DFT results

* Ga6InAs6Sb [Cm], neutral V_Ga (site 3 of 6), relative to the pure elements, supercell of 42 atoms: PET-OMat-S (machine-learned potential) defect formation energy 2.99 eV
* Zr8SeS3 [Imm2]: r²SCAN (remark: doubtful: the average over energy may be far from the value at the Fermi level itself, and can even change the other way) density of states within about 0.4 eV of the Fermi level 0.507 states/eV per atom
* Ir4La2AsP3 [P-4m2], neutral Ir_i, 30-atom supercell: r2SCAN+D3(BJ)-ATM density of states within about 0.4 eV of the Fermi level 0.381 states/eV per atom
* Mn3Fe4 [I4mm]: SevenNet-l3i5 (machine-learned potential) lowest optical phonon at the zone centre (negative if imaginary) 85.35 cm⁻¹
* In3Ga2Sn2 intermetallic [C2/m], (100) face, t_film = 10.2 Å: HSE (remark: doubtful) density of states within about 0.2 eV of the Fermi level 0.359 states/eV per atom
* Au2Ag7 intermetallic [P-62m], (10-10) face, t_film = 13.7 Å: r²SCAN work function 4.48 eV
* Pd6Pt2In intermetallic [Immm]: r²SCAN density 13.70 g/cm³, mean distance to the nearest neighbour 2.774 Å, lattice constant a 3.922 Å, lattice constant b 8.372 Å, lattice constant c 8.444 Å, mean distance from Pt to its 12 nearest neighbours 2.787 Å
* CaNbIr2Zn [F222]: LDA density of states within about 0.4 eV of the Fermi level 0.543 states/eV per atom
* hafnium zirconium niobium nitride (HfZr2NbN4) [I-4m2]: GGA-PBEsol density of states within about 0.4 eV of the Fermi level 0.384 states/eV per atom
* VCr2Mn3 [P4/mmm]: GGA-PBEsol bulk modulus 285 GPa
* PdAu3In [Cmcm], (010) surface, 10.7 Å film: MACE-MPA-0 (machine-learned potential) (remark: doubtful) surface energy 0.80 J/m2
* L21 GaMnCo2, Ti_Ga, 1/8 substitution: rVV10 density of states within about 0.4 eV of the Fermi level 0.679 states/eV per atom, spin polarisation near the Fermi level 56.13 %, net spin moment of the cell 33.17 μB, largest spin moment on one atom 2.761 μB
* In2CuAsS2 [I-4m2]: GGA-PBEsol bulk modulus 67 GPa
* Cu2CrS4 [P-42m]: rVV10 shear modulus (Hill average) 15.87 GPa, Young's modulus (Hill average) 40.85 GPa, elastic constant C11 106.4 GPa, elastic constant C12 17.45 GPa, elastic constant C13 10.23 GPa, elastic constant C33 36.55 GPa
* Al2MgGeN4 [Pm], S_N (next to 1 Al, 1 Ge and 2 Mg), 1/16 substitution: TASK net spin moment of the cell 0.997 μB, largest spin moment on one atom 0.251 μB
* Ag3Au2In intermetallic [P1]: r²SCAN density 12.78 g/cm³, mean distance to the nearest neighbour 2.896 Å, lattice constant a 5.071 Å, lattice constant b 5.092 Å, lattice constant c 5.592 Å, mean distance from Ag to its 12 nearest neighbours 2.944 Å